When the second transition state in the aqueous cleavage of the Ge-O bond of Ge(GeH3)3-OH (a cluster model of germanium) by H3PO4 (3 further explicit waters, etchant at 1 mol/L, associative path; at this point: Ge-O breaks) is calculated with ωB97M-V/SMD//B3LYP-D4, the central Ge atomic charge (IAO) is 0.40 e and the net atomic charge of the leaving O from IAO population analysis is -0.87 e.